Simulation summary

compound  space group  case  functional  occupied surface-state level above the bulk VBM [eV]  direction-averaged surface stress (tensile positive) [N/m]
Ba2BiInSe5(010) slab  Cmc21, No. 36  Se-terminated, with Se beneath  r2SCAN+rVV10  0.42  0.3